| Formula | Symmetry | Method | Remark | Result |
|---|---|---|---|---|
| CdAl4O7 (cadmium aluminum oxide) | C2/c | r2SCAN | - | C11 203 GPa; C12 97.4 GPa; C13 100 GPa; C22 234 GPa; C23 104 GPa; C33 222 GPa |
| intermetallic Au4Sn | C2/m | r2SCAN | - | C11 159 GPa; C12 113 GPa; C13 100 GPa; C22 139 GPa; C23 121 GPa; C33 116 GPa |
| TiP3O9 | Cc | r2SCAN+U | - | C46 2.8 GPa |
| SrCoSbO5 | C2/c | r2SCAN+U | elastically unstable | C44 1.5 GPa; C55 74.2 GPa; C66 27.4 GPa; C15 49.6 GPa; C25 15.1 GPa; C35 -4.9 GPa |